First-principles data

Ca2Pt7GaP3 (I-4m2, no. 119), neutral platinum vacancy defect (site 3 of 4), 26-atom host supercell, chemical potentials taken from the elemental phases by HSE06 (remark: doubtful: it includes the strain energy of another functional's geometry) → defect formation energy 1.50 eV
NiAl2 (I4/mmm, no. 139), (1 0 0) slab, film 10.0 angstroms in thickness by HSE06 (remark: doubtful: it includes the strain energy of another functional's geometry) → specific surface energy 1.66 J/m2